First-principles data

Crystal	Case	Functional	Remark	Core-level Ni 2p3/2 binding energy (from the Fermi level, calibrated to one measured line) [eV]
NiSi(010) (clean surface, Pnma indexing, b = shortest axis)	surface Ni atom (bonded to 4 Si, and to C and Ni of the adsorbate; 0.3 Å above the adsorbate-free surface's top heavy atom) beside reacted Ni(CO)4 (split into C3NiO3 (on Ni and Si) and CO (on Ni)), coverage 0.89 × 10¹⁴ cm⁻²	RPBE ΔSCF on r2SCAN+rVV10 geometries	its lab check passed, but had no case like this; the thin slab distorts; the surface is metastable, as it has a lower form; its calibration, in a metal, may not carry over; other products may be lower	853.49